Computed values

| Compound | Symmetry | System | Functional | Density of states within about 0.4 eV of the Fermi energy [states/eV per atom] |
|---|---|---|---|---|
| W$_{6}$Re | C2/m, No. 12 | vanadium substituting for W (next to 2 Re and 6 W), V doping level: 16.7% | PBEsol+SOC | 0.563 |